Simulation summary

Calculations on CH3CCCCH* + O* → CH2CCCCH* + OH* on Mo(110) with RPBE//rev-vdW-DF2 (remark: not checked against measurements) yield a reaction energy at infinite separation of the adsorbed species of 1.25 eV.
With RPBE//r²SCAN+rVV10, we obtain for the etch step (*Si)SiCl3 + *Si-Cl → *Si-*Si + SiCl4(g), where the two that stay were already bonded before the step (SiCl4 leaving, with a neighbour's Cl; once the site has reacted with 2 HCl) on Si(111) whose top-layer Si atoms each carry one Cl (surface unit cell of 1.15 nm²) (remark: r2SCAN+rVV10 missed its lab check on desorption; includes the strain of a crowded layer) a reaction energy including product desorption of -2.15 eV.
Calculations on the reaction O-H* + RuO4 → O-RuO3(OH)* on a-TiO2 with an OH site density of 4.1 sites/nm² (1.46 nm² surface unit cell) with optB88-vdW//r²SCAN+rVV10 (remark: not checked against measurements; one patch of a glass that a learned potential made) yield a ΔE, separated reactants → adsorbed products of 0.11 eV.
Calculations on the reaction N2* → 2 N* on Si-terminated IrSi(011) (axes b < a < c) with rev-vdW-DF2 (remark: not checked against measurements) yield a reaction energy at infinite separation of the adsorbed species of 1.53 eV.
With r²SCAN on r²SCAN+rVV10 geometries, we obtain for the reaction Ta-N + H2O → Ta-OH + H-N of one molecule with one Ta-N bond in amorphous Ta3N5 (at one 2.06 Å bond picked for a low transition state, with the attacked Ta bonded to 6 N, and the leaving N to 3 Ta at angles of 103° and 119° to the bond) (remark: the same calculation in r2SCAN+rVV10 missed its lab check on reaction energies; a learned potential made the glass; other bonds change too; the search is unsure in glasses with a metal; the attacked bond doesn't fully break) an overall reaction energy from the free gas molecule and guest-free glass to the product (negative if downhill) of -0.58 eV.
With r²SCAN+rVV10//rev-vdW-DF2, we obtain for the reaction Rh(chd)* + O* → Rh(cyclo[CH2CHCHCHCHCH])* + OH* on Rh(111) (chd: 1,3-cyclohexadiene) (remark: this method puts whole depositions too far uphill; the slab's lower magnetic state isn't used) a reaction energy at infinite separation of the adsorbed species of -0.36 eV.
With ωB97M-V//r²SCAN+rVV10, we obtain for the reaction O-H* + Ru(tmm)(CO)3 → O-Ru(CO)3(tmm·H)* (Ru(tmm)(CO)3 = tricarbonyl(trimethylenemethane)ruthenium) at a full inhibitor layer of 3-hexyne (bound by hexyne + H* → C6H11*; 2.5 per nm²), less one molecule per cell, on a-HfO2 with an OH site density of 6.7 sites/nm² (1.19 nm² surface unit cell) (remark: not checked against measurements; one patch of a glass that a learned potential made) a ΔE, separated reactants → adsorbed products of -0.31 eV.
Calculations on the reaction O-SiMe2(NMe2)* + OH → O-SiMe2(OH)* + NMe2 (ligand's substitution by a radical; following O-H* + SiMe2(NMe2)2 → O-SiMe2(NMe2)* + HNMe2; the grafted Si is bonded to one O of the surface) on α-cristobalite SiO2(101) with 4.9 single Si-OH groups per nm² (surface cell area 1.63 nm²) with r²SCAN+rVV10 (remark: not checked against measurements) yield a reaction energy from separated reactants to separated products of -1.61 eV.